Simulation summary

LAK run on Ca2Pb4Te2Se3S (Pmmm, no. 47) finished: E_form = -1.08 eV/atom
SevenNet-0 (machine-learned potential) run on L12 Pt3In, gold at the indium position, 1 in 8 finished: substitutional energy = 1.75 eV
DFT-LDA run on Mg4RhNi (I422, no. 97) finished: DOS near E_F (about ±0.4 eV) = 0.457 states/eV per atom
DFT (PBEsol) run on BeCdHgS3 (P3m1, no. 156) finished: E_form = -0.53 eV/atom
HSE06 hybrid DFT run on Li2PbGeSe4 (100) surface (I-42m, no. 121), 3.4 Å film finished: surface formation energy = 0.32 J/m2
PET-OMat-S (machine-learned potential) run on BaAg5Zn2 (Immm), (010) surface, 11.4 Å film finished: surface formation energy = 0.64 J/m2
SCAN+rVV10 run on Sr2Rh5Sb4 (Fmmm), Bi substituting for Sb, 1 in 12 (remark: doubtful: it includes the strain energy of another functional's geometry) finished: substitutional energy = 0.96 eV
HSEsol run on Pd3Te, (110) film, about 14 Å thick, with Pt for the outermost Pd finished: computed E_gap = 0.00 eV
r2SCAN meta-GGA run on Ca2Au3InAl4 (P-4m2, no. 115), mercury at the indium position, 1 in 4 finished: length of lattice vector a = 4.367 angstrom, unit-cell edge length c = 10.87 angstrom, average distance from the dopant site to its 4 nearest neighbors = 2.626 angstrom, ΔV_atom/V_atom = -0.188 %
BLYP run on ScIn2CrS6 (R3, no. 146), neutral lithium at an interstitial site, 40-atom cell, from the pure elements (remark: doubtful: it includes the strain energy of another functional's geometry) finished: formation energy = -0.98 eV
HSE06 hybrid DFT run on Ba2CuBiO6 (I4/mmm, no. 139) finished: computed largest spacing between adjacent energy levels near the Fermi level = 0.851 eV, computed energy gap between occupied and unoccupied states = 0.851 eV
r2SCAN meta-GGA run on TaNb14Rh (P4/mmm), neutral Nb vacancy (site 3 of 5), 32-atom cell finished: mean radial displacement of the defect's first coordination shell (positive outward) = -0.113 angstrom, largest displacement of a host atom = 0.116 angstrom
MS-B86bl run on Zr2TiC (P-6m2, no. 187), phosphorus at the carbon position, 1 in 8 (remark: doubtful: the average over energy may be far from the value at the Fermi level itself, and can even change the other way) finished: DOS near E_F (about ±0.4 eV) = 0.841 states/eV per atom
DFT-LDA run on TaIr (110) surface (P4/mmm, no. 123), 6.0 Å film finished: DOS near E_F (about ±0.2 eV) = 1.068 states/eV per atom
PET-OMAD-S (machine-learned potential) run on TaPt8 (I4/mmm, no. 139) finished: mean atomic volume = 15.1 Å3/atom
MS1 run on SnTiO3 (010) surface (P21/m, no. 11), 5.6 Å film (remark: doubtful: it includes the strain energy of another functional's geometry) finished: surface formation energy = 0.62 J/m2